DFT results

copper hafnium nitride (CuHfN2) (I4_1/amd) / PBEsol / ΔEf -0.83 eV per atom
Sr4Te3S (Pm-3m), uniaxial strain ε = +2% along [001] / LDA / average volume per atom 33.3 Å³ per atom
Ba4Sn3Ge9 (Cm), -1.6% uniaxial strain along [001] / HSE03 / calculated VBM–CBM gap 0.00 eV
boron monoselenide (Fmm2) / HSEsol / calculated VBM–CBM gap 2.64 eV
barium nickel oxide (BaNiO2) (Cmcm), +0.8% equibiaxial strain in (100) / LDA (remark: doubtful: the gap is so narrow that the bands may be inverted) / electron effective mass 1.35 mₑ
stannite SnCdCu2Te4 / HSE06 / calculated VBM–CBM gap 0.70 eV
HfIr2Cu intermetallic (P4/mmm) / PBEsol / average volume per atom 14.6 Å³ per atom
vanadium gallium carbide (V2GaC) (R-3m) / PET-MAD-S 1.6 (machine-learned potential) / wavenumber of the lowest-lying optical phonon at the Brillouin zone centre (negative if imaginary) 133.8 cm⁻¹
Co2AgCu intermetallic (R-3m), spin-parallel state / WC / magnetization M 0.84 μ_B/atom
Al2Ga2NP3 (P3m1), uniaxial strain ε = +3% along [0001] / r2SCAN / E_strain 10.02 meV per atom / uniaxial stress σ (positive in tension) 6.021 GPa
lithium neptunium oxide (Li3NpO4) (Fmmm) / N12 (remark: doubtful: it includes the strain energy of another functional's geometry) / ΔEf -2.41 eV per atom
sodium tin iodide (Na2SnI4) (Cmmm) / WC / compression modulus 11 GPa